Calculated properties

crystal & space group & system & functional & remark & result \\
\hline
glassy Nb2O5 & - & reaction Nb-O + H2S → Nb-SH + H-O of one molecule with one Nb-O bond, one 2.01 Å bond taken as typical, in a 141° Nb–O–Nb linkage with 5 O on the attacked Nb and 2 Nb on the leaving-group O, on reaching the transition state & r2SCAN+rVV10 & a learned potential made the glass; the attacked bond doesn't fully break & imaginary wavenumber with the rest of the glass held still 760 cm-1; distance from the attacked Nb to the leaving O 2.21 Å; distance from the attacked Nb to the molecule's S 2.58 Å; distance from the molecule's S to the transferred H 1.66 Å; distance from the leaving O to the transferred H 1.21 Å \\
initially bare α-Al2O3(0001), then modified (O replaced by 2 F: 2.9 per nm²) & - & recoil ejection of F from the surface, kick along the outward normal to the F atom, which has 2 F-Al bonds to the surface and lies 0.32 Å below the highest atom, 1.37 nm² cell at 0 K, one trajectory after a recoil of 10.07 eV & r2SCAN molecular dynamics & the fragment may still share charge with the slab where its flight was stopped & magnetic moment within the F's atomic spheres (at 5.44 fs) 0.00 μB; magnetic moment within the F's atomic spheres (at 11.45 fs) 0.00 μB; magnetic moment within the F's atomic spheres (at 17.13 fs) 0.00 μB; magnetic moment within the F's atomic spheres (at 24.88 fs) 0.00 μB; magnetic moment within the F's atomic spheres (at 33.71 fs) 0.00 μB; magnetic moment within the F's atomic spheres (at 41.86 fs) 0.00 μB \\
interstitial O near the interface of amorphous Al2O3 on bixbyite In2O3(001) & - & 0.0 Å into the amorphous Al2O3 from interface 2, bonded to 1 Al + 1 In + 1 O at charge +2, bonded to 4 In at charge -2 & DFT (r2SCAN) & one site in one model; a metastable level in HSE06; the glass itself may hold the carrier; the defect moves or rebonds away from this site; its depth differs with its charge; the same calculation in HSE06 missed its lab check & transition level above valence band of bixbyite In2O3 (-1/-2) 1.58 eV \\
interstitial H near the Si(111)/Si3N4 interface & - & interface 1, 2.4 Å deep in Si, 1 bonded Si neighbours when charged +1, 1 when charged -1 & hybrid DFT (HSE06) & one site in one model & net spin moment (charge state +1) 0.00 μB; length of the H atom's shortest bond, to Si (charge state +1) 1.517 Å; intrinsic atomic orbital (IAO) charge of the H atom (charge state +1) -0.12 e \\
MgZnO2 & Pmc21, no. 26 & Bi_Zn defect, alloy with an ordered atomic arrangement & hybrid DFT (HSE06) & - & zero phonon line (electron capture at charge +2) 3.11 eV; relaxation energy (electron capture at charge +2) 0.81 eV; mean phonon energy (electron capture at charge +2) 71 meV; lower bound on the Huang Rhys factor (electron capture at charge +2) 11.4; classical barrier to nonradiative capture (electron capture at charge +2) 1.65 eV; emission peak if radiative (electron capture at charge +2) 2.31 eV \\
Sn-doped rutile GeO2 (P42/mnm) with 6.25% of the Ge sites substituted (2.2×10²¹ cm⁻³) & - & non-SOC calculation, ordered array of neutral impurities, host at its undoped r2SCAN lattice constants & HSE06 on r2SCAN geometries & this method missed its lab check & computed change in the band gap on doping (between the host-like band edges) 0.142 eV \\
gas-phase dissociation AsPhCl2 → AsPhCl + Cl & - & - & CCSD(T)//ωB97X-D3(BJ) & not checked against measurements & bond dissociation energy at 0 K 3.16 eV \\
densified a-SiO2 & - & reaction Si-O + HCl → Si-Cl + H-O of one molecule with one Si-O bond, lowest obtained in a survey of bonds of the same type & r2SCAN+rVV10 & this method missed its lab check on reaction energies; the glass is a bond-switching model & reaction energy (from the free gas and the empty glass, negative if favourable) -0.31 eV \\
the aqueous cleavage of the Zn-O bond of Zn(OH)(H2O)2-OZn(OH)(H2O)2 (a cluster model of an oxide of In, Ga, Zn or Sn, such as IGZO or ITO) by H2SO4 & - & 3 further explicit waters, etchant at 1 mol/L, its parts already together, a path on which the metal first binds the new group & ωB97M-V/SMD//B3LYP-D4 & this method missed its lab check; includes the metal's uptake of water; the metal may hold too few waters; forms with a further bridge, which can be much lower, were left out & Gibbs energy of the first transition state relative to the separated reactants (Zn-O forms, 25 °C) -115.4 kJ/mol; Gibbs energy of the second transition state relative to the separated reactants (Zn-O breaks, 25 °C) -95.4 kJ/mol; Gibbs energy of the product complex relative to the separated reactants (25 °C) -107.1 kJ/mol \\
the first transition state in the aqueous cleavage of the Al-O bond of Al(OH)2(H2O)-OAl(OH)2(H2O) (a cluster model of Al2O3) by acetic acid & - & 3 further explicit waters, etchant at 1 mol/L, a path on which the metal first binds the new group; at this point: Al-O forms & ωB97M-V/SMD//B3LYP-D4 & - & Al-O Wiberg bond order (bond to the leaving group) 0.45; intrinsic atomic orbital charge on the central Al 1.49 e; intrinsic atomic orbital charge on the leaving O -0.91 e; Al-O Wiberg bond order (forming bond) 0.18 \\
Al diffusion along the (10-11)[1-210] symmetric tilt grain boundary in hcp Ru & - & - & DFT-PBEsol & the same calculation in r2SCAN missed its lab check & energy of the substitutional Al above the most stable state of Al there 0.00 eV; energy of the pair of substitutional Al and a vacancy on Ru sites above the most stable state of Al there 2.09 eV \\
F on O's site in amorphous In-Ga-Zn oxide (In:Ga:Zn = 5:1:3) & - & mean over sites & hybrid DFT (HSE06) & a learned potential made the glass; not checked against measurements; the sites that gave a value needn't be typical; some of the neutral vacancies are shallow in r2SCAN, and may ionise in a larger cell & Fermi level, counted upwards from the conduction band minimum, at which the ion takes two electrons and parts into a neutral O vacancy and a distant ion (charge +1) 0.92 eV \\